Br4 O2 Pu1 Rb2 in C2/m
functional: GGA-PBEsol
average distance from Rb to its 11 nearest neighbors: 3.595 Å